{"formula": "GeSi2C3", "sg": "Cmc21", "xc": "r²SCAN", "magnetic moment per atom [Bohr magnetons per atom]": 0.0}
{"formula": "La4Sc4PSe10Br", "sg": "P1, triclinic", "xc": "r²SCAN", "magnetic moment per atom [Bohr magnetons per atom]": 0.0}
{"formula": "CsIn3Ga2O8", "sg": "R-3m, rhombohedral", "xc": "r²SCAN", "magnetic moment per atom [Bohr magnetons per atom]": 0.0}
{"formula": "MgNi28In8Ga3N8", "sg": "Pm, monoclinic", "xc": "revTPSS", "magnetic moment per atom [Bohr magnetons per atom]": 0.0}
{"formula": "Ga2S3", "sg": "Imm2", "xc": "r2SCAN+rVV10", "magnetic moment per atom [Bohr magnetons per atom]": 0.0}
{"formula": "Be3WN4", "sg": "P-43m", "xc": "HSE", "magnetic moment per atom [Bohr magnetons per atom]": 0.0}
{"formula": "HfFeCo", "sg": "Imma, orthorhombic", "xc": "r²SCAN", "magnetic moment per atom [Bohr magnetons per atom]": 1.0}
{"formula": "copper(I) nitrate", "sg": "Cc, monoclinic", "xc": "r2SCAN+U+rVV10", "magnetic moment per atom [Bohr magnetons per atom]": 0.0}
{"formula": "ordered Zr0.5Ti1.5C", "sg": "P-3m1, trigonal", "xc": "r²SCAN", "remark": "the magnetic order is undecided", "magnetic moment per atom [Bohr magnetons per atom]": 0.1}
{"formula": "Fe4CoAs4", "sg": "Cm, monoclinic", "xc": "r²SCAN", "magnetic moment per atom [Bohr magnetons per atom]": 1.2}
{"formula": "YCu2ScS4", "sg": "P21/m, monoclinic", "xc": "r²SCAN", "magnetic moment per atom [Bohr magnetons per atom]": 0.0}
{"formula": "Lu2CuGa3", "sg": "P3m1, trigonal", "xc": "r²SCAN", "magnetic moment per atom [Bohr magnetons per atom]": 0.0}
{"formula": "Sb25Te12", "sg": "P-3m1", "xc": "r2SCAN+D4", "magnetic moment per atom [Bohr magnetons per atom]": 0.0}
{"formula": "Ni4GaP", "sg": "Pmc21, orthorhombic", "xc": "r²SCAN", "magnetic moment per atom [Bohr magnetons per atom]": 0.0}
{"formula": "Pt2SnGe2", "sg": "P63/mmc, hexagonal", "xc": "r²SCAN", "magnetic moment per atom [Bohr magnetons per atom]": 0.0}
{"formula": "double perovskite Ba2YReO6", "xc": "r²SCAN", "remark": "the magnetic order is undecided", "magnetic moment per atom [Bohr magnetons per atom]": 0.2}
{"formula": "titanium monoxide", "sg": "Pmmn, orthorhombic", "xc": "r²SCAN", "remark": "the magnetic order is undecided", "magnetic moment per atom [Bohr magnetons per atom]": 0.0}
{"formula": "CrFePt2", "sg": "P4/mmm", "xc": "r²SCAN", "magnetic moment per atom [Bohr magnetons per atom]": 0.0}
{"formula": "Rh2ZnGe", "sg": "Fm-3m, cubic", "xc": "r²SCAN", "magnetic moment per atom [Bohr magnetons per atom]": 0.0}
{"formula": "NiAu8", "sg": "I4/mmm, tetragonal", "xc": "revTPSS", "magnetic moment per atom [Bohr magnetons per atom]": 0.0}
{"formula": "tantalum triselenide", "sg": "P21/m, monoclinic", "xc": "rev-vdW-DF2", "magnetic moment per atom [Bohr magnetons per atom]": 0.0}
{"formula": "CaGaSbO", "sg": "R3m, rhombohedral", "xc": "r2SCAN+rVV10", "magnetic moment per atom [Bohr magnetons per atom]": 0.0}
{"formula": "Co3BeAl2", "sg": "P4/mmm, tetragonal", "xc": "r²SCAN", "magnetic moment per atom [Bohr magnetons per atom]": 0.0}
{"formula": "Si9O4N7", "sg": "P21", "xc": "r²SCAN", "magnetic moment per atom [Bohr magnetons per atom]": 0.0}
{"formula": "Lu8Zr7N6", "sg": "P-31m, trigonal", "xc": "r²SCAN", "magnetic moment per atom [Bohr magnetons per atom]": 0.0}
{"formula": "Hg3TeS2", "sg": "Cc, monoclinic", "xc": "r2SCAN+rVV10", "magnetic moment per atom [Bohr magnetons per atom]": 0.0}
{"formula": "Ca2Co20CuB6", "sg": "Fm-3m, cubic", "xc": "r²SCAN", "magnetic moment per atom [Bohr magnetons per atom]": 1.0}
{"formula": "Rh2NbAl", "sg": "P4/mmm", "xc": "r²SCAN", "magnetic moment per atom [Bohr magnetons per atom]": 0.0}
{"formula": "Y3HfSn8", "sg": "P-1, triclinic", "xc": "r²SCAN", "magnetic moment per atom [Bohr magnetons per atom]": 0.0}
{"formula": "ZrAsP", "sg": "Pmma, orthorhombic", "xc": "r²SCAN", "magnetic moment per atom [Bohr magnetons per atom]": 0.0}
{"formula": "B2S2O9", "sg": "C2, monoclinic", "xc": "r2SCAN+rVV10", "magnetic moment per atom [Bohr magnetons per atom]": 0.0}
{"formula": "KSi3As3", "sg": "Pbam, orthorhombic", "xc": "r²SCAN", "magnetic moment per atom [Bohr magnetons per atom]": 0.0}